Computed values

Formula & Space group & Functional & Remark & Formation energy [eV per atom] \\
\hline
BaFe2SnO6 & R3 & SCAN & doubtful: it includes the strain energy of another functional's geometry & -2.0 \\
WMoSeTe3 & P3m1 & DFT-PBE & doubtful: it includes the strain energy of another functional's geometry & -0.3 \\